Simulation summary

DFT (r2SCAN) gives the (110) surface of Sc2CrF8 (space group C2/m) (5.1 Å film) an electron affinity of 4.0 eV.

r2SCAN+rVV10 predicts that Sb on the Cd site (Sb_Cd) (next to 3 S and 1 Se) in Mg3Cd3S2Se4 (space group P3m1, no. 156) (site fraction 1/12) has a net spin moment of the cell of 1 μB and a largest spin moment on one atom of 0.359 μB.

MS-PBEl gives the (100) surface of Al5AsSb4 (space group Imm2) (6.4 Å film) (remark: doubtful: it includes the strain energy of another functional's geometry) a surface energy of 0.6 J/m².

r2SCAN+D3(BJ) predicts that a neutral Ca self-interstitial (Ca_i) in calcium iodide (space group R-3m, no. 166) (36-atom host supercell) has a largest shift of a host atom of 0.083 Å.

DFT (r2SCAN) gives the (010) surface of Zn3SeTe2 (space group Cc) (18.8 Å film) an ionization energy of 5.5 eV.

vdW-DF-cx predicts that a sheet of CaMgP2Se6 (space group R3) (4 layers) has a hole mass (harmonic mean over directions) of 0.813 m_e.

DFT (r2SCAN) predicts that In2AlGa2P3S3 (space group Pmm2, no. 25) has a density of 3.803 g/cm³, a mean distance to the nearest neighbour of 2.349 Å, a lattice constant a of 3.902 Å, a lattice constant b of 11.93 Å, a lattice constant c of 5.489 Å and a mean distance from Ga to its 4 nearest neighbours of 2.353 Å.

DFT (r2SCAN) gives Ti4AgGa3 (space group P4/mmm, no. 123) a lattice constant a of 2.811 Å, a lattice constant c of 15.99 Å, a density of 6.687 g/cm³, a mean distance to the nearest neighbour of 2.780 Å and a mean distance from Ag to its 12 nearest neighbours of 2.881 Å.

DFT (r2SCAN) predicts that a neutral Au vacancy (V_Au) (next to 4 Al, 6 Au, 3 Mg and 1 Sc) in MgScAu4Al2 (space group R-3m, no. 166) (32-atom cell, chemical potentials of the pure elements) has a formation energy of 0.8 eV.

DFT (PBEsol) gives F on the O site (F_O) in aluminum niobate (space group F-43m, no. 216) (site fraction 1/16) a net spin moment of the cell of 1 μB.

hybrid DFT (HSE06) gives a neutral Sc-on-Cu antisite defect (Sc_Cu) in Ba3Sc2Cu2O5S2 (space group I4/mmm, no. 139) (28-atom cell, chemical potentials of the pure elements) (remark: doubtful: it includes the strain energy of another functional's geometry) a formation energy of 0.6 eV.

hybrid DFT (HSE06) predicts that MgSnO2 (space group Fmm2, no. 42) has a lattice constant a of 5.395 Å, a lattice constant b of 16.13 Å and a lattice constant c of 9.307 Å.